DFT results

| Crystal | Space group | System | Method | Smallest-magnitude principal value of the ¹³C hyperfine tensor [MHz] | ¹³C hyperfine tensor eigenvalue with the second-largest absolute value [MHz] | ¹³C hyperfine tensor eigenvalue with the largest absolute value [MHz] | Core contribution to A_iso(¹³C) [MHz] |
|---|---|---|---|---|---|---|---|
| 4H-SiC | P63mc | Ti_{i}, 4H polytype, charge +2, spin 1, about C3v symmetry, nucleus: C with 4 Si at 1.85 to 1.89 Å, 3.96 Å from the atom with the most spin, mean of 3 alike | hybrid DFT (HSE06) | 6.72 | 6.77 | 8.87 | -0.39 |